EuSb2O4I in P4/mmm by the free ion's multiplets -> μ_eff (free f ion, 300 K) 3.1 μ_B
Cs2NaCeI6 in Fm-3m by the free ion's multiplets -> μ_eff (free f ion, 300 K) 2.6 μ_B
SmAg4In in F-43m by the free ion's multiplets -> μ_eff (free f ion, 300 K) 1.6 μ_B
LiEu2SbO6 in R3 by the free ion's multiplets -> μ_eff (free f ion, 300 K) 3.1 μ_B
SmCu5Sn in Pnma by the free ion's multiplets -> μ_eff (free f ion, 300 K) 1.6 μ_B
Eu3BO6 in Cmc21 by the free ion's multiplets -> μ_eff (free f ion, 300 K) 3.1 μ_B
uranium monosilicide in Imma by the free ion's multiplets -> μ_eff (free f ion, 300 K) 3.8 μ_B
YbP2O4Cl in Imma by the free ion's multiplets -> μ_eff (free f ion, 300 K) 4.5 μ_B